DFT results

| Crystal | Space group | Theory | E_f [eV per atom] |
|---|---|---|---|
| ZrMg₁₄Sc | P4/mmm | DFT (r2SCAN) | 0.02 |